Simulation summary

| compound | space group | system | functional | remark | max. displacement of host atoms [angstrom] |
|---|---|---|---|---|---|
| β-PtO₂ | #58 | neutral H in an interstitial position (Hᵢ), 24-atom host supercell | r²SCAN | - | 0.098 |
| LiLuS2 | R-3m | neutral O interstitial, 28-atom cell | r²SCAN | - | 0.641 |
| SrCaNi₄Sn₂ | #187 | neutral missing Sr atom (v_Sr), 32-atom host supercell | r²SCAN | - | 0.146 |
| K₂NbCl₆ | #164 | neutral Nb interstitial (Nbᵢ), 27-atom host supercell | r2SCAN+D3(BJ) | - | 0.487 |
| Hf₄SSeTe₆ | #6 | neutral Hf interstitial (Hfᵢ), 24-atom host supercell | r2SCAN+D3(BJ) | - | 0.107 |
| Sr₂AuAg₃Al₄ | #115 | neutral Sr interstitial (Srᵢ), 30-atom host supercell | r²SCAN | - | 1.347 |
| Y₂Co₂Ga | #127 | neutral Ga antisite on the Co site (Ga_Co), 30-atom host supercell | r²SCAN | - | 0.144 |
| Ga₈N₃P₃Sb₂ | #6 | neutral missing Ga atom (v_Ga) (site 2 of 8), 32-atom host supercell | GGA-PBEsol | - | 1.019 |
| Fe₃Ir | #123 | neutral H in an interstitial position (Hᵢ), 32-atom host supercell | GGA-PBEsol | - | 0.068 |
| Hf₁₀Ga₆C | #162 | neutral missing Hf atom (v_Hf) (site 3 of 3), 34-atom host supercell | r²SCAN | - | 0.289 |
| CsKZnSn | #11 | neutral Sn interstitial (Snᵢ), 32-atom host supercell | r²SCAN | - | 1.247 |
| Ti₂Ru₃Ga | #164 | neutral Ti antisite on the Ga site (Ti_Ga), 36-atom host supercell | r²SCAN | - | 0.061 |
| Pt₃ZrTeSe₇ | #156 | neutral Zr interstitial (Zrᵢ), 36-atom host supercell | r2SCAN+D3(BJ) | - | 0.253 |
| Al₈NP₇ | #115 | neutral O in an interstitial position (Oᵢ), 64-atom host supercell | r²SCAN | - | 0.534 |
| In₂MnZr₂S₆ | #12 | neutral Cu in an interstitial position (Cuᵢ), 33-atom host supercell | r²SCAN | not the ground state | 0.250 |
| Sr₄Zn | #139 | neutral O in an interstitial position (Oᵢ), 25-atom host supercell | r²SCAN | - | 0.261 |
| Ca₂HgBr₆ | #12 | neutral Br interstitial (Brᵢ), 27-atom host supercell | r2SCAN+D3(BJ) | - | 1.422 |
| MgNb₂S₄ | #58 | neutral H in an interstitial position (Hᵢ), 28-atom host supercell | r²SCAN | - | 0.058 |
| KAs4O6Br | P6/mmm | neutral Cu interstitial, 36-atom cell | r²SCAN | - | 0.406 |
| MgSc₂VO₆ | #1 | neutral vanadium interstitial, 30-atom host supercell | HSE | - | 0.440 |
| GaAlBAs3 | Cm | neutral B interstitial, 36-atom cell | r²SCAN | - | 0.749 |
| ZnVF5 | C2/c | neutral Zn interstitial, 28-atom cell | r²SCAN | - | 0.488 |
| B2 NpAs | - | neutral C in an interstitial position (Cᵢ), 32-atom host supercell | GGA-PBEsol | - | 0.272 |
| YAu3Ga2 | P-1 | neutral Ga interstitial, 24-atom cell | GGA-PBEsol | - | 1.675 |
| TiNi2CuAl2 | Amm2 | neutral B interstitial, 24-atom cell | r²SCAN | - | 0.349 |
| Ga₄NP₂Sb | #156 | neutral missing Ga atom (v_Ga) (next to 3 P), 32-atom host supercell | r²SCAN | - | 2.145 |
| Pd₃NiSb₈ | #148 | neutral C in an interstitial position (Cᵢ), 24-atom host supercell | r²SCAN | - | 0.473 |
| Mg₂AgInS₄ | #8 | neutral Ag interstitial (Agᵢ), 32-atom host supercell | r²SCAN | - | 1.782 |
| CaZn4Si3 | P4/mmm | neutral Ca interstitial, 32-atom cell | r²SCAN | - | 0.175 |
| Mg₂Cd₂Se₃Te | #160 | neutral Cu in an interstitial position (Cuᵢ), 32-atom host supercell | r²SCAN | - | 0.208 |
| Ti8Sn | I4/mmm | neutral C interstitial, 27-atom cell | r²SCAN | - | 0.092 |
| Pb₃SeTe₂ | #2 | neutral Te interstitial (Teᵢ), 24-atom host supercell | GGA-PBEsol | - | 1.427 |